First-principles data

Crystal; System; Functional; Remark; Result
In-Zn-O in the amorphous phase (In:Zn at. ratio 1:5); "O atom (bonded to 1 In and 3 Zn; 4.00 Å from the defect) at interstitial H (charge +1; as a hydroxyl; nearest metals Zn at 2.2 Å, Zn at 2.3 Å, Zn at 2.5 Å, Zn at 2.8 Å and Zn at 2.9 Å)"; r2SCAN; "such values missed their lab check; a learned potential made the glass"; "quadrupole coupling C_Q of ¹⁷O 3.31 MHz; field-gradient asymmetry η 0.75"
non-crystalline In–Ga–Zn oxide with [In]:[Ga]:[Zn] = 1:2:1; "O atom (bonded to 2 Ga and 1 Zn; 2.92 Å from the defect) at interstitial H (charge -1; as H on metal; nearest metals Ga at 1.5 Å, Ga at 2.6 Å, Ga at 2.8 Å, Ga at 3.4 Å and Zn at 3.4 Å)"; LAK on r²SCAN geometries; "such values missed their lab check; a learned potential made the glass; usually not the lowest form at this charge; includes a lasting rearrangement of the glass"; quadrupole coupling C_Q of ¹⁷O -5.11 MHz
non-crystalline In–Ga–Zn oxide with [In]:[Ga]:[Zn] = 1:4:1; "O atom (bonded to 1 In and 3 Ga; 3.53 Å from the defect) at an O vacancy (charge +2; the missing O was bonded to 1 In, 1 Ga and 1 Zn; nearest metals Ga at 2.4 Å, Zn at 2.6 Å, In at 2.6 Å, Ga at 2.8 Å and Ga at 2.9 Å)"; HSE06 on r²SCAN geometries; "such values missed their lab check; a learned potential made the glass"; quadrupole coupling C_Q of ¹⁷O -1.56 MHz
non-crystalline In–Ga–Zn oxide with [In]:[Ga]:[Zn] = 3:2:1; "O atom (bonded to 2 In and 1 Ga; 2.65 Å from the defect) at interstitial H (charge -1; as H on metal; nearest metals Ga at 1.7 Å, In at 2.1 Å, In at 2.1 Å, In at 2.9 Å and Ga at 3.2 Å)"; r2SCAN; "such values missed their lab check; a learned potential made the glass; usually not the lowest form at this charge"; "quadrupole coupling C_Q of ¹⁷O 6.02 MHz; field-gradient asymmetry η 0.37"
amorphous In-Zn oxide (In:Zn = 1:3); "O atom (bonded to 4 Zn; 2.90 Å from the defect) at an O vacancy holding one H (charge +1; as H on metal; the missing O was bonded to 1 In and 3 Zn; nearest metals Zn at 1.7 Å, Zn at 2.2 Å, In at 2.2 Å, Zn at 2.5 Å and Zn at 3.2 Å)"; LAK on r²SCAN geometries; "such values missed their lab check; a learned potential made the glass"; quadrupole coupling C_Q of ¹⁷O -2.64 MHz
non-crystalline In–Ga–Zn oxide with [In]:[Ga]:[Zn] = 5:1:6; "O atom (bonded to 1 In and 3 Zn; 2.94 Å from the defect) at an O vacancy holding one H (charge +1; as H on metal; the missing O was bonded to 2 In and 2 Zn; nearest metals In at 1.8 Å, In at 2.1 Å, Zn at 2.4 Å, Zn at 2.7 Å and Zn at 2.9 Å)"; HSE06 on r²SCAN geometries; "such values missed their lab check; a learned potential made the glass; includes a lasting rearrangement of the glass"; quadrupole coupling C_Q of ¹⁷O -1.99 MHz
In-Ga-O in the amorphous phase (In:Ga at. ratio 1:1); O atom (bonded to 2 In and 1 Ga at 1.93 to 2.11 Å), quenched structure 7, no defects; r2SCAN; "such values missed their lab check; a learned potential made the glass"; "quadrupole coupling C_Q of ¹⁷O 5.06 MHz; field-gradient asymmetry η 0.53"
Ga-Zn-O in the amorphous phase (Ga:Zn at. ratio 1:2); "O atom (bonded to 1 Ga and 3 Zn; 3.21 Å from the defect) at an O vacancy (charge 0; the missing O was bonded to 1 Ga and 2 Zn; nearest metals Zn at 1.6 Å, Zn at 1.6 Å, Ga at 1.6 Å, Zn at 3.3 Å and Zn at 3.4 Å)"; LAK on r²SCAN geometries; "such values missed their lab check; a learned potential made the glass"; quadrupole coupling C_Q of ¹⁷O -2.62 MHz
non-crystalline In–Ga–Zn oxide with [In]:[Ga]:[Zn] = 2:1:3; O atom (bonded to 1 In, 1 Ga and 1 Zn at 1.84 to 2.11 Å), quenched structure 6, no defects; HSE06 on r²SCAN geometries; "such values missed their lab check; a learned potential made the glass"; quadrupole coupling C_Q of ¹⁷O -5.61 MHz
Ga-Zn-O in the amorphous phase (Ga:Zn at. ratio 1:1); "O atom (bonded to 1 Ga and 3 Zn; 3.86 Å from the defect) at an O vacancy holding one H (charge -1; as H on metal; the missing O was bonded to 2 Ga and 2 Zn; nearest metals Ga at 1.1 Å, Ga at 1.7 Å, Zn at 2.3 Å, Zn at 2.4 Å and Zn at 3.5 Å)"; LAK on r²SCAN geometries; "such values missed their lab check; a learned potential made the glass; metals trap two of the electrons"; quadrupole coupling C_Q of ¹⁷O 4.02 MHz
Ga-Zn-O in the amorphous phase (Ga:Zn at. ratio 2:1); O atom (bonded to 2 Ga and 1 Zn at 1.82 to 1.98 Å) (the lower in coupling of 2 such), quenched structure 8, no defects; r2SCAN; "such values missed their lab check; a learned potential made the glass"; "quadrupole coupling C_Q of ¹⁷O 5.29 MHz; field-gradient asymmetry η 0.21"
amorphous Ga2O3 (a-Ga2O3); "O atom (neighbours Ga at 1.78 Å (which has 4 O), Ga at 1.81 Å (4 O); 3.04 Å from the defect) at an O vacancy with one H 2.5 Å away (charge -1; as H on metal; the missing O was bonded to 3 Ga; the metals nearest to the vacant site are Ga at 1.1 Å, Ga at 1.6 Å, Ga at 2.5 Å, Ga at 3.1 Å and Ga at 3.4 Å)"; HSE06 on r²SCAN geometries; "such values missed their lab check; a learned potential made the glass; metals trap two of the electrons; the sign means little, as η is near 1"; "quadrupole coupling C_Q of ¹⁷O 5.46 MHz; field-gradient asymmetry η 0.97"
In-Ga-O in the amorphous phase (In:Ga at. ratio 2:1); O atom (bonded to 2 In and 1 Ga at 1.86 to 2.06 Å), quenched structure 3, no defects; r2SCAN; "such values missed their lab check; a learned potential made the glass"; "quadrupole coupling C_Q of ¹⁷O 4.87 MHz; field-gradient asymmetry η 0.15"
Ga-Zn-O in the amorphous phase (Ga:Zn at. ratio 5:1); O atom (bonded to 3 Ga at 1.81 to 2.03 Å), quenched structure 4, no defects; HSE06 on r²SCAN geometries; "such values missed their lab check; a learned potential made the glass"; quadrupole coupling C_Q of ¹⁷O 5.41 MHz
non-crystalline In–Ga–Zn oxide with [In]:[Ga]:[Zn] = 4:1:1; O atom (bonded to 4 In at 2.06 to 2.25 Å), quenched structure 6, no defects; r2SCAN; "such values missed their lab check; a learned potential made the glass"; "quadrupole coupling C_Q of ¹⁷O 2.13 MHz; field-gradient asymmetry η 0.37"
amorphous In-Ga-Zn oxide (In:Ga:Zn = 1:1:2); "O atom (bonded to 2 In and 2 Zn; 3.98 Å from the defect) at interstitial H (charge +1; as a hydroxyl; nearest metals Ga at 2.4 Å, Zn at 2.5 Å, Ga at 2.7 Å, Zn at 2.8 Å and In at 2.9 Å)"; HSE06 on r²SCAN geometries; "such values missed their lab check; a learned potential made the glass"; quadrupole coupling C_Q of ¹⁷O 2.25 MHz
In-Ga-O in the amorphous phase (In:Ga at. ratio 1:5); O atom (bonded to 1 In and 2 Ga at 1.85 to 2.08 Å), quenched structure 3, no defects; r2SCAN; "such values missed their lab check; a learned potential made the glass"; "quadrupole coupling C_Q of ¹⁷O 5.40 MHz; field-gradient asymmetry η 0.87"
amorphous In-Zn oxide (In:Zn = 2:1); "O atom (bonded to 4 In; 2.74 Å from the defect) at an O vacancy (charge 0; the missing O was bonded to 3 In and 1 Zn; nearest metals In at 1.6 Å, In at 2.1 Å, In at 2.4 Å, Zn at 2.7 Å and In at 3.7 Å)"; r2SCAN; "such values missed their lab check; a learned potential made the glass; it may ionize in a larger cell"; "quadrupole coupling C_Q of ¹⁷O 1.62 MHz; field-gradient asymmetry η 0.37"
In-Ga-O in the amorphous phase (In:Ga at. ratio 1:2); O atom (bonded to 1 In and 2 Ga at 1.84 to 2.21 Å), quenched structure 5, no defects; HSE06 on r²SCAN geometries; "such values missed their lab check; a learned potential made the glass"; quadrupole coupling C_Q of ¹⁷O 6.35 MHz
amorphous In-Ga-Zn oxide (In:Ga:Zn = 1:3:2); O atom (bonded to 3 Ga at 1.83 to 2.02 Å), defect-free, quenched sample 6; r2SCAN; "such values missed their lab check; a learned potential made the glass"; "quadrupole coupling C_Q of ¹⁷O 3.29 MHz; field-gradient asymmetry η 0.36"
amorphous In-Zn oxide (In:Zn = 1:2); "O atom (bonded to 2 In and 2 Zn; 3.33 Å from the defect) at an O vacancy holding one H (charge -1; as H on metal; the missing O was bonded to 5 Zn; nearest metals Zn at 1.8 Å, Zn at 1.9 Å, Zn at 2.1 Å, Zn at 2.2 Å and Zn at 2.3 Å)"; LAK on r²SCAN geometries; "such values missed their lab check; a learned potential made the glass; it may ionize in a larger cell; metals trap two of the electrons, and in HSE06 such forms are almost never as stable as charge +1"; quadrupole coupling C_Q of ¹⁷O 1.01 MHz
a-InGaZnO4 (cooling rate 3 K/ps); "O atom (bonded to 2 Ga and 1 Zn; 3.37 Å from the defect) at interstitial H (charge -1; as a hydroxyl; nearest metals Ga at 2.3 Å, Zn at 2.4 Å, Zn at 2.5 Å, Zn at 2.6 Å and In at 2.6 Å)"; r2SCAN; "such values missed their lab check; a learned potential made the glass; it may ionize in a larger cell; metals trap two of the electrons, and in HSE06 such forms are almost never as stable as charge +1"; "quadrupole coupling C_Q of ¹⁷O 4.65 MHz; field-gradient asymmetry η 0.26"
non-crystalline In–Ga–Zn oxide with [In]:[Ga]:[Zn] = 4:2:3; "O atom (bonded to 1 In, 1 Ga and 1 Zn; 3.34 Å from the defect) at an O vacancy (charge +2; the missing O was bonded to 2 In, 1 Ga and 1 Zn; nearest metals In at 2.1 Å, Zn at 2.3 Å, Ga at 2.5 Å, In at 2.7 Å and In at 3.4 Å)"; HSE06 on r²SCAN geometries; "such values missed their lab check; a learned potential made the glass; the sign means little, as η is near 1"; quadrupole coupling C_Q of ¹⁷O -5.49 MHz
In-Zn-O in the amorphous phase (In:Zn at. ratio 5:1); "O atom (bonded to 3 In; 3.78 Å from the defect) at interstitial H (charge +1; as a hydroxyl; nearest metals In at 2.4 Å, In at 2.6 Å, Zn at 2.8 Å, In at 2.8 Å and In at 2.8 Å)"; r2SCAN; "such values missed their lab check; a learned potential made the glass"; "quadrupole coupling C_Q of ¹⁷O 5.31 MHz; field-gradient asymmetry η 0.38"